crystal	method	remark	energy change on adsorbing an isolated atom on the surface (negative if bound) [eV]
Y_1 on Mo(110)	r2SCAN+rVV10	this method missed its lab check on metal adatoms	-5.169
isolated manganese adatom on the (111) surface of platinum subjected to 3% tensile biaxial strain	DFT (PBEsol)	the same calculation in r2SCAN+rVV10 missed its lab check on metal adatoms	-4.501
a single Ag adatom on Cu(111) under 1.5% of biaxial compression	DFT (PBEsol)	the same calculation in r2SCAN+rVV10 missed its lab check on metal adatoms	-2.602
a single Na adatom on Ag(111)	r2SCAN+rVV10	this method missed its lab check on metal adatoms	-1.958
Ge_1 on Rh(111)	r2SCAN+rVV10	not checked against measurements; the slab's magnetism may be an artefact	-5.392
Bi_1 on Au(100)	r2SCAN+rVV10	this method missed its lab check on metal adatoms	-3.466
Zr₁ on the siloxane-bridged α-quartz SiO<sub>2</sub>(0001) surface	HSE06+D3(BJ)//r2SCAN+rVV10	the same calculation in r2SCAN+rVV10 missed its lab check on metal adatoms	-0.492
single Mg atom adsorbed on clean orthorhombic NiSi(010) (Pnma axes, b shortest)	RPBE	the same calculation in r2SCAN+rVV10 missed its lab check on metal adatoms; probably depends on the cell's size; the thin slab distorts; the surface is metastable, as it has a lower form	-2.000
one V adatom on pristine θ-TaN(0001) with Ta termination	RPBE	the same calculation in r2SCAN+rVV10 missed its lab check on metal adatoms	-4.442
Al adatom on monolayer WS<sub>2</sub>, biaxial tensile strain ε = 1.5%, single-adatom limit	rev-vdW-DF2	the same calculation in r2SCAN+rVV10 missed its lab check on metal adatoms	-1.209
Ti_1 on Ta(100)	DFT (PBEsol)	the same calculation in r2SCAN+rVV10 missed its lab check on metal adatoms	-5.361
single zinc atom supported on bare m-HfO<sub>2</sub>(-111)	rev-vdW-DF2	the same calculation in r2SCAN+rVV10 missed its lab check on metal adatoms	-0.263
a single Ti adatom on Ir(111) under 1.5% of biaxial tension	RPBE	the same calculation in r2SCAN+rVV10 missed its lab check on metal adatoms	-6.249
Re_1 on clean AlN(10-10)	HSE06+D3(BJ)//r2SCAN+rVV10	the same calculation in r2SCAN+rVV10 missed its lab check on metal adatoms; functionals disagree on its spin	-2.537
a single Ag adatom on monolayer 1T-SnS2	r2SCAN+rVV10	this method missed its lab check on metal adatoms; may depend on the cell and k-mesh	-1.759
C_1 on Al(100)	r2SCAN+rVV10	not checked against measurements	-7.012
Sb_1 on clean RuAl(110)	r2SCAN+rVV10	not checked against measurements; the program warned about an electronic state; the slab's magnetism may be an artefact	-4.348
adsorbed Zr monomer on ML 1T-HfS<sub>2</sub>	DFT (PBEsol)	the same calculation in r2SCAN+rVV10 missed its lab check on metal adatoms	-6.166
a single Na adatom on W(100)	DFT (PBEsol)	the same calculation in r2SCAN+rVV10 missed its lab check on metal adatoms	-2.148
a single Al adatom on 4H-SiC(0001), with one H on each top Si atom	r2SCAN+rVV10	this method missed its lab check on metal adatoms; may depend on the cell and k-mesh	-0.305
individual Sn adatom on the Ru(0001) slab with all fcc sites occupied by H atoms	rev-vdW-DF2	the same calculation in r2SCAN+rVV10 missed its lab check on metal adatoms	-3.491
In_1 on Mg(0001)	r2SCAN+rVV10	this method missed its lab check on metal adatoms	-2.053
isolated Hf adatom on clean β-Mo<sub>2</sub>N(001)	RPBE	the same calculation in r2SCAN+rVV10 missed its lab check on metal adatoms	-4.786
Al_1 on Hf(0001)	DFT (PBEsol)	the same calculation in r2SCAN+rVV10 missed its lab check on metal adatoms	-3.797